GeSi5 [P3m1] was studied in PBE+D2 (remark: doubtful: it includes the strain energy of another functional's geometry), where its formation energy equals 0.0 eV/atom.
tetragonal InScSe₂ [I4/mcm] was studied in PET-OMAD-S (machine-learned potential), where its formation energy equals -1.0 eV/atom.
MgCuW2O8 [P2] was studied in TPSS (remark: doubtful: it includes the strain energy of another functional's geometry), where its formation energy equals -2.0 eV/atom.
In3PAsBi [Pm] was studied in GGA-PBE, where its formation energy equals -0.1 eV/atom.